Compound & System & Method & Remark & Result \\
\hline
amorphous SiO$_2$ (4.1 F nm⁻²) & ligand transfer F* + SnCl4 → Cl* + SnFCl3, which hands Cl to a top Si atom (originally bonded to 3 O and 1 F), A = 1.45 nm² per surface cell & HSE06-D3(BJ)//r2SCAN+rVV10 & not checked against measurements; one patch of a glass that a learned potential made; the surface is metastable, as it has a lower form & reactant adsorption energy before reaction (negative means binding) -0.74 eV; E$_{rxn}$, isolated reactants to isolated products 0.90 eV; reaction energy to the adsorbed products, referenced to the separated reactants, excluding desorption 0.56 eV; product desorption energy 0.34 eV \\
Si(100)-(2×1), with one H on each dimer atom & reaction Si-H* + SiH3Me → Si-SiH2Me* + H2 (ligand exchange on a hydrogen-ended surface), 1.18 nm² cell & HSE06-D3(BJ)//r2SCAN+rVV10 with a CCSD(T) cluster correction & not checked against measurements & E$_{ads}$ before reaction (negative = bound) -0.31 eV; E(separated products) − E(separated reactants) -0.20 eV \\
hydrogen-terminated germanium (110) with one Ge-H bond per top-layer atom & etch step (*Ge)(*GeH)GeF2 + HF(g) → (*GeH)GeF3 + *GeH (HF breaking the Ge-Ge back bond; once the site has reacted with 1 HF), 1.36 nm² slab model & r2SCAN+rVV10 & not checked against measurements & E$_{ads}$ of the reactant (negative if bound) -0.41 eV; product energy minus the sum of the isolated reactant energies -0.56 eV \\